DFT results

Formula & Space group & Case & Functional & Remark & Result & expt. \\
\hline
SiH3(NEt2) adsorbed on bare Si(100), with buckled dimers (p(2×2)) & - & coverage 0.85 per nm², reacted: split into SiH3 (on Si) and C4H10N (on Si), 1 Si-N bond opened & rev-vdW-DF2//r²SCAN+rVV10 & the same calculation in r2SCAN+rVV10 missed its lab check; other products may be lower & reactive adsorption energy relative to the gas-phase molecule (negative = exothermic) -2.45 eV & - \\
antipolar Pbca phase of Hf$_{0.5}$Zr$_{0.5}$O$_2$ with 6.25% cation-site V and 3.12% anion-site N substitution & - & stress-free, one quasi-random Hf15Zr15V2O62N2 cell & DFT-r2SCAN & not checked against measurements & total energy difference with respect to the polar Pca2_1 polymorph -0.4 meV per formula unit & - \\
one Si adatom on a bare (001)-oriented surface of the tetragonal W$_2$N polymorph with the β-Mo$_2$N crystal structure & - & - & RPBE & the same calculation in r2SCAN+rVV10 missed its lab check on barriers; the surface is metastable, as it has a lower form & hopping barrier along the easiest diffusion direction 1.576 eV & - \\
amorphous SiO$_2$ surface with 4.1 OH nm⁻² & - & etch step (*O)2SiF(OH) + H2O(g) → (*O)SiF(OH)2 + *OH (H2O breaking the Si-O back bond), at a site where one Si atom starts bonded to F at 1.59, O at 1.59, O at 1.61, O at 1.63 Å, 1.45 nm² cell & r²SCAN+rVV10 & one patch of a glass that a learned potential made; one site of one small amorphous model; the reference surface relaxed to a lower form; the surface is metastable, as it has a lower form & new silicon–oxygen bond length in the product 1.61 Å; new oxygen–hydrogen bond length in the product 0.96 Å & - \\
CaPtSi & #62 & r2SCAN structure, axes b < a < c & LAK + Boltzmann transport with a constant mean free path & the same calculation in r2SCAN missed its lab check; a component's sign depends on the scattering that is assumed & ordinary R$_H$ (B ∥ a, B → 0, 295 K) 3.38 ×10⁻¹⁰ m³/C; ordinary low-field Hall coefficient R$_H$ for B ∥ b at 295 K (negative for electrons) -1.20 ×10⁻¹⁰ m³/C; R$_H$ (ordinary, B → 0, B ∥ c, T = 295 K, negative if electron-like) -1.72 ×10⁻¹⁰ m³/C; orientationally averaged weak-field ordinary Hall coefficient at 295 K 0.157 ×10⁻¹⁰ m³/C & - \\
Ti (titanium) & #194 & (0001) slab, unreconstructed & r²SCAN+rVV10 on rescaled PBEsol geometries & not checked against measurements & work function φ 4.64 eV & Ti (hcp, P63/mmc): work function = 4.45 eV ((0001) face) \\
Ru-on-Ru(0001) ALD (thermal, first reactant Ru(cod)(CO)$_3$, second O$_2$, third H$_2$) & - & doses: 10 Pa for 2 s then 100 Pa for 10 s then 100 Pa for 10 s, with 5 s purges, cod: 1,5-cyclooctadiene & a mean-field microkinetic model on RPBE//rev-vdW-DF2 (worse than guessing on published processes) & this model missed its lab check; the model has no sink for the precursor's carbon, so any that stays limits growth; no growth of Ru, with solid RuO2 favoured; that may be false, as this functional puts deposition too far uphill & net areal density of Ru atoms added per cycle at 100 °C 0.00 atoms/nm² & - \\
conversion of H$_2$O and SiH(SiH$_3$)$_3$ to Si(OH)(SiH$_3$)$_3$ and H$_2$ in an aqueous medium & - & undissociated molecules at 1 mol/L in pure water, no explicit solvent & ωB97M-V/C-PCM//B3LYP-D4 & checked against only a few measurements & Gibbs free energy change for the reaction at 25 °C -41.6 kJ/mol & - \\
amorphous In-Ga-Zn oxide (In:Ga:Zn = 5:1:3) & - & In atom (bonded to 6 O; 3.72 Å from the defect) at an O vacancy holding two H (charge 0; as two H on metals; the missing O was bonded to 3 In and 1 Zn; nearest metals In at 1.9 Å, In at 2.5 Å, In at 2.5 Å, Zn at 2.6 Å and In at 3.6 Å) & LAK on r²SCAN geometries & such values missed their lab check, which had only other elements; a learned potential made the glass & ¹¹⁵In nuclear quadrupole coupling constant (C_Q) -58 MHz & - \\
an interstitial H2 molecule in amorphous In-Ga-Zn oxide (In:Ga:Zn = 1:1:4) & - & mean over sites beside voids & HSE06 (relaxed in HSE06) + transition-state theory with r²SCAN prefactors & a learned potential made the glass; not checked against measurements & lg of the lowest-barrier H$_2$ hop rate in s⁻¹ at 100 °C and charge 0 0.0; lg of the lowest-barrier H$_2$ hop rate in s⁻¹ at 250 °C and charge 0 3.5; lg of the lowest-barrier H$_2$ hop rate in s⁻¹ at 400 °C and charge 0 5.4 & - \\
Mo adatom on Si/Mo(321) at a precoverage of 16.2 Si per nm² & - & 1.11 nm² cell & optB88-vdW//rev-vdW-DF2 & the same calculation in rev-vdW-DF2 missed its lab check on clean surfaces; the surface itself rearranges; the layer rearranges into a higher form than its reference, and a lower one may exist & ΔE$_{form}$ vs. Mo(s) 0.20 eV; shift in adsorption energy vs. the clean surface (positive if weaker) -0.30 eV & - \\
Mo3Si & Pm-3n & H trapped at a vacancy of Si & DFT-r2SCAN & not checked against measurements & log10 of the vacancy concentration per host atom required to trap 50% of the H at 100 °C -20.8; log10 of the vacancy concentration per host atom required to trap 50% of the H at 400 °C -11.8; log10 of the vacancy concentration per host atom required to trap 50% of the H at 800 °C -7.7 & - \\
amorphous Ga$_2$O$_3$ (a-Ga$_2$O$_3$) & - & Ga atom (bonded to 4 O; 3.86 Å from the defect) at interstitial H (charge -1; as H on metal; nearest metals Ga at 1.5 Å, Ga at 2.3 Å, Ga at 3.0 Å, Ga at 3.4 Å and Ga at 3.5 Å) & HSE06 on r²SCAN geometries & such values missed their lab check; a learned potential made the glass; usually not the lowest form at this charge; includes a lasting rearrangement of the glass & NQCC C_Q for Ga-71 -13.5 MHz & - \\
initially clean α-Al$_2$O$_3$(0001) after 1:2 replacement of oxygen by bromine (0.7 O nm⁻² replaced) & - & 1.37 nm² cell & RPBE//r²SCAN+rVV10 & - & vacuum-level shift ΔE$_{vac}$ from the unmodified surface, with the slab-interior potential as reference 1.26 eV & - \\
bimolecular oxidative-addition reaction between CuCl(g) and CH$_4$(g) producing CuH(CH$_3$)Cl(g) & - & - & PW6B95-D3(BJ)//ωB97X-D3(BJ) & the same calculation in ωB97M-V missed its lab check on transition metals' reaction enthalpies; a species has a lower, rearranged form & H(products) − H(reactants) at 298 K 257.0 kJ/mol & - \\
Si–O bond breaking by H$_3$PO$_4$(aq) in the oxide of SiGe modeled as a Si(OH)$_3$-OGe(OH)$_3$ cluster & - & 3 further explicit waters, etchant at 1 mol/L, associative path & ωB97M-V/C-PCM//B3LYP-D4 & this method missed its lab check & largest free energy barrier at 25 °C measured from the reactants or any preceding minimum 67.7 kJ/mol; log10 of the per-bond transition state theory rate in s⁻¹ at 25 °C in 1 M etchant 0.9 & - \\
rhombohedral BTO & - & point defect $\mathrm{B_{O}}$ & DD-RSH-CAM & not converged with the cell's size & E(4+/2−) - E$_{VBM}$ 4.47 eV; E$_{CBM}$ - E(4+/2−) 0.83 eV & - \\
bare tungsten(110) & - & tetraisopropoxohafnium adsorbed on a full inhibitor layer of aniline (bound by aniline → C6H6N* + ½ H2; 2.0 per nm²), less one molecule per cell,, 1.48 nm² cell & rev-vdW-DF2//r²SCAN+rVV10 & not checked against measurements & non-dissociative adsorption energy (negative if bound) -2.77 eV & - \\
amorphous indium zinc oxide with an atomic In:Zn ratio of 5:1 & - & O atom (bonded to 3 In; 2.98 Å from the defect) at an O vacancy holding one H (charge +1; as H on metal; the missing O was bonded to 1 In and 2 Zn; nearest metals In at 1.8 Å, Zn at 2.1 Å, Zn at 2.7 Å, In at 3.6 Å and In at 3.6 Å) & LAK on r²SCAN geometries & such values missed their lab check; a learned potential made the glass & ¹⁷O QCC (C_Q) 5.10 MHz & - \\
process PtS$_2$(g) + e⁻ → PtS(g) + S⁺(g) + 2e⁻ & - & - & r²SCAN-D4//ωB97X-D3(BJ) & not checked against measurements & thermochemical threshold at 0 K 14.19 eV & - \\
amorphous gallium zinc oxide with an atomic Ga:Zn ratio of 5:1 & - & Ga atom (neighbours O at 1.80, 1.83 and 1.89 Å; nearest metal Ga at 2.74 Å; 1.8 Å from the defect) with the most spin in its sphere at an O vacancy holding one H (charge 0; as H on metal; the missing O was bonded to 3 Ga; nearest metals Ga at 1.6 Å, Ga at 1.8 Å, Ga at 2.0 Å, Ga at 3.5 Å and Ga at 3.5 Å) & HSE06 on r²SCAN geometries & not checked against measurements; a learned potential made the glass; the structure isn't a minimum in HSE06; this method's Ga and In couplings were 30 to 70% too small in two measured radicals; the isotropic part lacks core polarization; this form is never the stable one in HSE06 & isotropic ⁶⁹Ga hyperfine interaction A$_{iso}$ 1487 MHz; principal ⁶⁹Ga hyperfine coupling constant of smallest magnitude 1414 MHz; ⁶⁹Ga hyperfine coupling A$_{yy}$ (intermediate-magnitude principal value) 1418 MHz; ⁶⁹Ga hyperfine tensor eigenvalue of greatest magnitude 1629 MHz & - \\
CoCl2(10-14) & - & reaction Co(THF)2* + 2 Cl* → Co vacancy + CoCl2(THF)2(g) at a top Co atom (originally bonded to 5 Cl), 1.49 nm² cell & RPBE//r²SCAN+rVV10 & not checked against measurements & E$_{des}$(etch product) -0.50 eV & - \\
initially bare NiSi(010), in the setting Pnma, whose b is the shortest axis, after adsorbing 14.2 F per nm² & - & 1.13 nm² cell & r²SCAN+rVV10 & a rebuilt layer, which a real surface needn't reach; from a provisional projection; the starting surface has a lower form & pre-modification mean ICOHP of the back bonds to Si that survive, at surface Ni that becomes bonded to 2 added F -2.35 eV; back-bond strength as mean ICOHP after modification, intact Ni–Si bonds of surface Ni bonded to 2 added F -2.16 eV & - \\
Si occupying an Al site at the coincidence-site-lattice Σ3 (112)[1$\bar{1}$0] symmetric tilt boundary in L1_2 Al$_3$Sc & - & most stable site, one solute atom per 1.64 nm² & DFT-r2SCAN & - & nearest Sc neighbour distance from the Si solute 2.69 Å; nearest Al neighbour distance from the Si solute 2.70 Å; atoms-in-molecules (AIM) charge of the Si solute atom -2.03 e; Si solute Voronoi volume 16.8 Å³ & - \\